* ZnCu2GeTe2S2 in Fmm2: r2SCAN (remark: may be too low, without LO-TO splitting) upper limit of the phonon spectrum 314 cm⁻¹
* Mg5TeSe4 in P3m1: r²SCAN+rVV10 mean force-constant self-term for Mg 94 N/m, mean force-constant self-term for Te 110 N/m, mean force-constant self-term for Se 106 N/m